First-principles data

DFT (r2SCAN) run on Li4Ba2SrAs4 [Immm] finished: hole mass (along b) = 0.24 m_e, hole mass (along a) = 0.36 m_e, hole mass (along c) = 3.4 m_e
r2SCAN+rVV10 run on BaPdScSe3 [Pnma, No. 62] finished: states at the Fermi level = 0.30 per eV per atom